| formula | symmetry | case | theory | calculated direct gap E_g,dir [eV] | experiment |
|---|---|---|---|---|---|
| As2S2Se | R3m | on the lattice of Sb2S2Se | r²SCAN+rVV10 | 0.752 | - |
| RbIBr2 | R-3m | - | TASK | 2.973 | - |
| SnC | P42/mnm | +0.5% uniaxial strain along [001] | r²SCAN+D3(BJ)-ATM | 1.257 | - |
| KInO2 | P-3m1 | - | SCAN0 | 4.849 | - |
| BeHgZn2S4 | R3m | - | HSE06 | 2.007 | - |
| Sc3InAl2N6 | P-3m1 | - | PBEsol | 1.972 | - |
| Mg2SiO4 | P-3m1 | -2.4% uniaxial strain along [1-100] | r2SCAN | 5.684 | unstrained Mg2SiO4 (forsterite, olivine, Pnma): band gap 8.8 eV (approximate) |
| CaPbSe2 | R-3m | - | optB88-vdW | 1.574 | - |